{"compound": "CoSi", "space_group": "Pnma", "method": "OFR2", "volume [Å³ per atom]": 11.3}